{"compound": "KSr2MnBr8", "space_group": "P2/m", "method": "r²SCAN+U+rVV10", "calculated direct band gap [eV]": 0.46}
{"compound": "LaAlSi", "space_group": "I-4m2", "method": "r²SCAN", "bulk modulus B0 [GPa]": 81}
{"compound": "CuSiF6·4H2O", "space_group": "P2_1/c", "method": "r²SCAN+rVV10", "G-modulus [GPa]": 11.3, "Young modulus [GPa]": 29.6, "Poisson's coefficient ν": 0.31, "ρ [g/cm3]": 2.69, "incompressibility K [GPa]": 22.1, "elastic anisotropy index Aᵁ": 4.0, "experiment": "density = 2.56 g/cm³ (monoclinic, 298 K)"}
{"compound": "K2LiP2Sc", "space_group": "Ibam", "method": "r²SCAN+rVV10", "Li quadrupolar coupling constant CQ (absolute value) [MHz]": 0.103, "highest zero-field quadrupole resonance frequency of the Li nuclei [MHz]": 0.053, "principal component of the electric field gradient at the scandium site [×10²¹ V/m²]": 3.12, "EFG asymmetry (Sc)": 0.90, "Sc quadrupolar coupling constant CQ (absolute value) [MHz]": 16.6, "highest zero-field quadrupole resonance frequency of the Sc nuclei [MHz]": 3.24}
{"compound": "BGdO5Si", "space_group": "P3_1", "method": "r²SCAN", "net magnetic moment μ [μB per atom]": 0.9}
{"compound": "Al5Pd4Ti", "space_group": "P4/mmm", "method": "r²SCAN", "titanium 3d density of states at the Fermi energy per eV per titanium atom": 1.05, "palladium 4d density of states at the Fermi energy per eV per palladium atom": 0.18, "aluminum 3p density of states at the Fermi energy per eV per aluminum atom": 0.24}
{"compound": "C21H14INO2S", "space_group": "P-1", "method": "r²SCAN+rVV10", "S quadrupolar coupling constant CQ (absolute value) [MHz]": 5.05, "highest zero-field quadrupole resonance frequency of the S nuclei [MHz]": 2.55, "principal component of the electric field gradient at the iodine site [×10²¹ V/m²]": 120, "EFG asymmetry (I)": 0.13, "I quadrupolar coupling constant CQ (absolute value) [MHz]": 2002, "highest zero-field quadrupole resonance frequency of the I nuclei [MHz]": 599}
{"compound": "AlAu4La", "space_group": "Cmmm", "method": "r²SCAN", "number of 5d electrons per lanthanum atom in filled states": 2.2, "centre of gravity of the occupied La 5d states with respect to the Fermi energy [eV]": -2.83, "number of 4f electrons per lanthanum atom in filled states": 0.2, "centre of gravity of the occupied La 4f states with respect to the Fermi energy [eV]": -2.56, "number of 5d electrons per gold atom in filled states": 9.6, "centre of gravity of the occupied Au 5d states with respect to the Fermi energy [eV]": -4.95}